Formula & System & Theory & Remark & TS energy shift, covered minus clean surface, gas-referenced [eV] \\
\hline
AlCl3(ads) → AlCl2(ads) + Cl(ads) on Al-terminated RuAl(100), PF3-precovered at 1.9 nm⁻² & slab cell with a surface area of 1.07 nm² & r2SCAN+rVV10//rev-vdW-DF2 & the same calculation in rev-vdW-DF2 missed its lab check on clean surfaces' barriers; the clean surface's value is doubtful & -0.08 \\
surface reaction RhCl(CO)2(ads) → Rh(CO)2(ads) + Cl(ads) on Al/Rh-terminated RhAl(110) initially covered with CH3CH(CH2)CH3 at 3.0 per nm² & slab cell with a surface area of 1.01 nm² & RPBE//rev-vdW-DF2 & the clean surface's value is doubtful; the top lies below the separated reactants or products & 0.89 \\
bond cleavage in N2O* to yield N2* and O* on Ir(111) with an acetylacetonate adlayer of 3.1 ligands nm⁻² & 1.61 nm² cell, acac: acetylacetonate & rev-vdW-DF2 & this method missed its lab check on clean surfaces' barriers; the layer has a lower arrangement that the search missed; the search may have missed a lower arrangement of the layer; the clean surface's cell may differ in width & -0.34 \\
the reaction Si3H8* → SiH3SiH2* + SiH3* on Si-terminated MnP-type RhSi(011) (axes b < a < c) precovered with 4.4 PF3 per nm² & 1.58 nm² cell & optB88-vdW//rev-vdW-DF2 & the same calculation in rev-vdW-DF2 missed its lab check on clean surfaces' barriers; only an estimate, as no saddle converged; it binds differently on the clean surface; the clean surface's value is doubtful & 0.35 \\